When a Ga atom (neighbours O at 1.81, 1.83 and 1.91 Å; H at 1.64 Å; nearest metal In at 3.14 Å; 1.64 Å from the defect) at an O vacancy holding two H (charge +2; as one H on metal and a hydroxyl; the missing O was bonded to 2 In and 1 Ga; nearest metals Ga at 1.7 Å, In at 2.0 Å, In at 2.4 Å, Ga at 3.3 Å and Zn at 3.8 Å) in a-InGaZnO4 at a low density of 4.75 g/cm³ is calculated with LAK on r2SCAN geometries (remark: such values missed their lab check; a learned potential made the glass), the quadrupole coupling C_Q of ⁷¹Ga is 20.7 MHz and the field-gradient asymmetry η is 0.52.